Computed values

| crystal | case | method | remark | result |
|---|---|---|---|---|
| amorphous SiO2 with 4.1 OH per nm² | reaction O-SiHMe2* + H2O → O-SiMe2(OH)* + H2 (co-reactant's ligand exchange; following O-H* + SiH2Me2 → O-SiHMe2* + H2; the grafted Si is bonded to one O of the surface), 1.45 nm² cell | transition-state theory on RPBE//r2SCAN+rVV10 | r2SCAN+rVV10 missed its lab check on barriers; one patch of a glass that a learned potential made | log₁₀ of the first-order rate constant for reaction from the adsorbed state, in s⁻¹, at 300 °C -4.3 |
| (001)-(2×1) surface of Si0.5Ge0.5 strained to silicon (−2.0%), hydrogen-terminated away from the reaction site | reaction Cl* + H* → HCl(g) (recombinative desorption) at the two atoms of one dimer (Ge-Cl and Ge-H), in-plane supercell area 2.36 nm² | transition-state theory on HSE06-D3(BJ)//r2SCAN+rVV10 | r2SCAN+rVV10 missed its lab check on barriers; one random arrangement of the alloy; the products lie above the transition state | log10 of k in 1/s for the activated step at a temperature of 400 °C -0.1; log10 of k in 1/s for the activated step at a temperature of 600 °C 3.0; log10 of k in 1/s for the activated step at a temperature of 800 °C 4.9; log10 of k in 1/s for the activated step at a temperature of 1000 °C 6.2 |
| 2×1-reconstructed clean Si(001) | reaction GeH3CH3(g) → GeH2CH3* + H* (dissociative adsorption) at neighbouring atoms of two dimers in one row (bare Si and bare Si), in-plane supercell area 2.36 nm² | transition-state theory on r2SCAN+rVV10 | this method missed its lab check on barriers | log₁₀ of the first-order rate constant for reaction from the adsorbed state, in s⁻¹, at 800 °C 10.9; log₁₀ of the first-order rate constant for reaction from the adsorbed state, in s⁻¹, at 1000 °C 11.1 |